Simulation summary

* Ru (P6_3/mmc, No. 194), Au impurity on the (0001) surface, non-reconstructed (01-19) stepped surface, terraces of average width 10.5 Å bounded alternately by A and B steps, for the densely packed B step with triangular microfacets, Au line density 1/(8.1 Å) along the step, taking Au substituted for Ru in the topmost layer at mid-terrace as zero: DFT (PBEsol) (remark: not checked against measurements) site energy for substitution of a step-edge Ru atom -0.18 eV, site energy for substitution of a top-layer Ru atom at the foot of the step 1.07 eV, site energy of the solute adsorbed at the step, with a bulk reservoir for the extra ruthenium atom 0.03 eV, energy of the terrace adatom site, with the extra Ru atom at its bulk chemical potential 0.64 eV
* GaP (F-43m), Ca on Ga's site at the coherent twin boundary on (111), a rotation twin, charge -1, relative to its site in the bulk on the polar fault's lower-energy side: HSE06 on r²SCAN geometries (VASP) (remark: not checked against measurements; uncertain by about 0.005 eV from the potential step across the fault) relative defect energy ΔE at a hexagonal (h) site 1.2 Å from the fault mid-plane towards the anion-polar face -0.055 eV, segregation energy in a cubic-stacked layer 2.0 Å from the fault centre towards the cation face -0.113 eV
* Ge (Fd-3m), Ga on Ge's site at the intrinsic stacking fault on (111), charge 0, with its carrier, as in a heavily doped crystal, relative to its site in the bulk: r²SCAN (VASP) (remark: not checked against measurements) E_seg (hexagonal stacking, 0.4 Å from the fault midplane) -0.035 eV, E_seg (hexagonal stacking, 2.9 Å from the fault midplane) -0.035 eV, relative energy of the site with local cubic stacking at a distance of 3.7 Å from the middle of the fault -0.024 eV, relative energy of the site with local cubic stacking at a distance of 10.3 Å from the middle of the fault -0.004 eV
* Al (Fm-3m, No. 225), interstitial B atom at an intrinsic stacking fault (ISF) on (111), referenced to its energetically preferred bulk position: RPBE on rescaled r²SCAN geometries (VASP) (remark: not checked against measurements) site energy at 0.0 Å from the fault center with 6 Al neighbors -0.431 eV
* GaAs (F-43m), Sb on As's site at the antiphase boundary on (110), after sliding sideways from the ideal structure, charge 0, relative to its site in the bulk: r²SCAN (VASP) (remark: not checked against measurements; the reference site may not be converged) site energy at 1.1 Å from the fault center with 1 As and 3 Ga neighbors -0.212 eV, site energy at 3.0 Å from the fault center with 4 Ga neighbors 0.041 eV, site energy at 5.0 Å from the fault center with 4 Ga neighbors -0.009 eV, site energy at 7.0 Å from the fault center with 4 Ga neighbors 0.036 eV
* InP (F-43m, No. 216), substitutional As solute on the P site at a coherent (111) twin boundary, rotation twin, charge state 0, relative to the same site in the bulk: r²SCAN (VASP) (remark: not checked against measurements) E_site at d = 1.3 Å from the fault center (cation-face side, hexagonal layer) -0.001 eV, relative defect energy ΔE at a cubic (k) site 2.1 Å from the fault mid-plane towards the anion-polar face 0.001 eV, segregation energy in a cubic-stacked layer 4.7 Å from the fault centre towards the cation face 0.000 eV, relative defect energy ΔE at a cubic (k) site 5.6 Å from the fault mid-plane towards the anion-polar face 0.000 eV
* Si (Fd-3m, No. 227), substitutional Sb solute on the Si site at a coherent (111) twin boundary, net charge +1, measured from its energy on the bulk site: r²SCAN (VASP) (remark: not checked against measurements) E_seg (hexagonal stacking, 1.2 Å from the fault midplane) -0.050 eV, relative energy of the site with local cubic stacking at a distance of 2.0 Å from the middle of the fault -0.003 eV, relative energy of the site with local cubic stacking at a distance of 4.3 Å from the middle of the fault 0.004 eV, relative energy of the site with local cubic stacking at a distance of 5.1 Å from the middle of the fault -0.003 eV, relative energy of the site with local cubic stacking at a distance of 7.5 Å from the middle of the fault 0.000 eV
* Ag (Fm-3m, No. 225), substitutional Pt on the Ag site at the (111) intrinsic stacking fault, vs. its position in the bulk host: PBEsol on rescaled r²SCAN geometries (VASP) (remark: not checked against measurements) E_seg (hexagonal stacking, 1.2 Å from the fault midplane) 0.033 eV, relative energy of the site with local cubic stacking at a distance of 3.6 Å from the middle of the fault 0.010 eV, relative energy of the site with local cubic stacking at a distance of 5.9 Å from the middle of the fault -0.001 eV
* InAs (F-43m, No. 216), substitutional S on the As site at the (111) intrinsic stacking fault, q = +1, with respect to the same defect in the bulk on the polar fault's low-energy side: HSE06 on r²SCAN geometries (VASP) (remark: not checked against measurements; uncertain by about 0.005 eV from the potential step across the fault) relative defect energy ΔE at a hexagonal (h) site 0.4 Å from the fault mid-plane towards the anion-polar face -0.001 eV, E_site at d = 3.1 Å from the fault center (cation-face side, hexagonal layer) -0.010 eV
* SiC (F-43m, No. 216), substitutional Sc on the Si site at the (111) intrinsic stacking fault, q = -1, with respect to the same defect in the bulk on the polar fault's low-energy side: r²SCAN (VASP) (remark: not checked against measurements; uncertain by about 0.01 eV from the potential step across the fault) E_site at d = 0.3 Å from the fault center (cation-face side, hexagonal layer) -0.153 eV, relative defect energy ΔE at a hexagonal (h) site 2.2 Å from the fault mid-plane towards the anion-polar face -0.014 eV, segregation energy in a cubic-stacked layer 2.8 Å from the fault centre towards the cation face -0.040 eV, relative defect energy ΔE at a cubic (k) site 4.7 Å from the fault mid-plane towards the anion-polar face -0.018 eV, relative defect energy ΔE at a cubic (k) site 12.3 Å from the fault mid-plane towards the anion-polar face -0.001 eV
* Al3Sc (Pm-3m, No. 221), V_Sc at the (111) CTB (coherent twin boundary), mirror-related twin domains, vs. its bulk position: r²SCAN (VASP) (remark: not checked against measurements; the reference site may not be converged) site energy at 0.0 Å from the fault center with 12 Al neighbors -0.098 eV, site energy at 2.3 Å from the fault center with 12 Al neighbors -0.123 eV, site energy at 4.7 Å from the fault center with 12 Al neighbors 0.031 eV
* Au (Fm-3m, No. 225), substitutional Te on the Au site at the (111) intrinsic stacking fault, vs. its position in the bulk host: RPBE on rescaled r²SCAN geometries (VASP) (remark: not checked against measurements) E_seg (hexagonal stacking, 1.2 Å from the fault midplane) -0.112 eV, relative energy of the site with local cubic stacking at a distance of 3.6 Å from the middle of the fault -0.057 eV
* Cu (Fm-3m, No. 225), Ru impurity on the (111) surface, with respect to substitutional Ru on a mid-terrace top-layer Cu site, unreconstructed stepped (332) surface with 11.7 Å wide terraces separated by close-packed, {111}-microfaceted B steps, one Ru every 7.6 Å along the step direction: r²SCAN+rVV10 on rescaled PBEsol geometries (remark: not checked against measurements; relaxed with another moment than this method's) site energy for substitution of a step-edge Cu atom 0.41 eV, site energy for substitution of a top-layer Cu atom at the foot of the step -0.26 eV, site energy of the solute adsorbed at the step, with a bulk reservoir for the extra copper atom 0.97 eV, energy of the terrace adatom site, with the extra Cu atom at its bulk chemical potential 1.97 eV
* C (Fd-3m, No. 227), substitutional As on the C site at the (111) intrinsic stacking fault, net charge +1, measured from its energy on the bulk site: HSE06 on r²SCAN geometries (VASP) (remark: not checked against measurements) E_seg (hexagonal stacking, 0.3 Å from the fault midplane) -0.428 eV, E_seg (hexagonal stacking, 1.8 Å from the fault midplane) -0.256 eV
* GaSb (F-43m, No. 216), Te substituting for Sb at the (110) antiphase boundary, net charge +1, measured from its energy on the bulk site: PBEsol on rescaled r²SCAN geometries (VASP) (remark: not checked against measurements) site energy at 1.2 Å from the fault center with 3 Ga and 1 Sb neighbors 0.207 eV, site energy at 3.2 Å from the fault center with 4 Ga neighbors -0.022 eV
* InSb (F-43m), interstitial He at the intrinsic stacking fault on (111), charge 0, relative to its lowest site in the bulk: r²SCAN (VASP) (remark: not checked against measurements) site energy at 2.0 Å from the fault center toward the anion face, next to 3 In and 3 Sb -0.106 eV, site energy at 9.0 Å from the fault center toward the anion face, next to 4 Sb 0.105 eV